DFT results

- orthorhombic Ta2NbWRu2 (No. 65), (1 0 0)-oriented surface, 6.7 Å film: DFT (PBEsol) work function 4.71 eV
- Ba5Sr4 (I4/mmm), (100) surface, 21.5 Å film: r²SCAN+SOC work function 2.36 eV
- rhombohedral Sc4Au3Ge (No. 166), (10-10)-oriented surface, 6.8 Å film: TASK work function 2.86 eV
- rhombohedral HfTaVC2 (No. 160), (11-20)-oriented surface, 6.2 Å film: HSE03 work function 3.32 eV
- hexagonal Hf2V3Fe (No. 194), (10-10)-oriented surface, 13.3 Å film: HSEsol work function 3.49 eV
- Mg2PtAl (P63/mmc), (11-20) surface, 10.9 Å film: r2SCAN meta-GGA work function 4.28 eV
- TiCu2, (10-10) film, about 7 Å thick, with Ir for the outermost Cu: r2SCAN meta-GGA work function 5.10 eV
- Y3RhGa3Sn2, (10-10)-oriented film, about 12 Å thick (on the ordered crystal's own axes): HSE06 hybrid DFT work function 3.43 eV
- Co5Ga6 (Immm), (001) surface, 18.0 Å film: r2SCAN meta-GGA work function 4.75 eV
- monoclinic AgZn4 (No. 12), (1 1 0)-oriented surface, 10.5 Å film: r²SCAN+D4 work function 4.34 eV
- trigonal SrGaSiH (No. 156), (11-20)-oriented surface, 6.2 Å film: DFT (PBEsol) work function 4.04 eV
- Zr4NiBi2 (I4/mcm), (101) surface, 6.9 Å film: r²SCAN+rVV10 work function 3.52 eV
- cubic MnNi2Zn (No. 225), (1 1 0)-oriented surface, 8.0 Å film: r2SCAN meta-GGA work function 4.60 eV
- Cu3Sn, (0001)-oriented film, about 8 Å thick, with Al for the outermost Sn: r2SCAN meta-GGA work function 4.81 eV
- tetragonal TiRu4Ge3 (No. 139), (1 0 0)-oriented surface, 4.2 Å film: r2SCAN meta-GGA work function 4.72 eV
- cubic CaZn (No. 221), (1 0 1)-oriented surface, 10.2 Å film: DFT (PBEsol) work function 3.11 eV
- orthorhombic Ba2AuCu (No. 38), (0 1 0)-oriented surface, 6.8 Å film: r2SCAN meta-GGA work function 2.89 eV
- tetragonal Mn2FePdNi2 (No. 99), (1 1 0)-oriented surface, 3.9 Å film: r²SCAN+rVV10 work function 4.50 eV
- tetragonal YbFe2Ge2 (No. 139), (1 0 0)-oriented surface, 5.8 Å film: HSE06 hybrid DFT (remark: doubtful) work function 3.83 eV
- monoclinic AgTeSe4 (No. 13), (1 1 0)-oriented surface, 4.0 Å film: DFT (PBEsol) work function 4.92 eV
- rhombohedral V2WMo2 (No. 166), (10-11)-oriented surface, 7.2 Å film: DFT (PBEsol) work function 3.75 eV
- BaZnGe, (11-20)-oriented film, about 9 Å thick, with La for the outermost Ba: r2SCAN meta-GGA work function 3.38 eV
- monoclinic NbW2S3Te3 (No. 8), isolated sheet, 2 layers: r2SCAN meta-GGA (remark: doubtful) work function 5.00 eV
- orthorhombic Ta6W5Ru (No. 71), (0 0 1)-oriented surface, 13.6 Å film: r2SCAN meta-GGA work function 4.79 eV
- monoclinic ZrTi4Ir (No. 12), (1 0 0)-oriented surface, 16.1 Å film: DFT-LDA work function 3.65 eV
- monoclinic Ba2Au6AgZn (No. 12), (0 1 0)-oriented surface, 13.8 Å film: HSE12s work function 3.92 eV
- tetragonal TiTaMoAl (No. 99), (1 1 0)-oriented surface, 11.5 Å film: HSE06 hybrid DFT work function 4.90 eV
- YTi2Co3 (P4/mmm), (110) surface, 10.5 Å film: DFT (PBEsol) work function 3.69 eV
- Ru3Co2Ni2 (Cm), (010) surface, 6.4 Å film: DFT (PBEsol) work function 4.65 eV
- tetragonal CaZrIr2Al (No. 119), (1 0 0)-oriented surface, 6.3 Å film: r2SCAN meta-GGA work function 3.70 eV
- Hf3Zr2S9Te, Sb replacing S (site 3 of 9) in a sheet, 1 in 18: HSE06 hybrid DFT (remark: doubtful) work function 5.73 eV
- monoclinic Ag4Zn2Ga5 (No. 12), (1 0 0)-oriented surface, 9.5 Å film: HSE06 hybrid DFT (remark: doubtful) work function 4.28 eV